formula & symmetry & system & theory & density of states N(E) averaged over approximately E_F ± 0.4 eV [states/eV per atom] \\
\hline
TaZrS4 & P2/m & neutral S vacancy (next to 1 Ta and 2 Zr), 24-atom cell & rVV10 & 0.468 \\